DFT results

Y2TiPt3Ge4 (P-4m2) by r2SCAN meta-GGA => Drude plasma energy ħΩ_p 3.27 eV, RMS Fermi velocity 4.68 ×10⁵ m/s, ρ0 × λ 25.8 ×10⁻¹⁶ Ω m², minimum unscreened plasma frequency 1.00 eV, maximum plasma energy ħω_p 3.94 eV, best-axis ρλ 18.6 ×10⁻¹⁶ Ω m²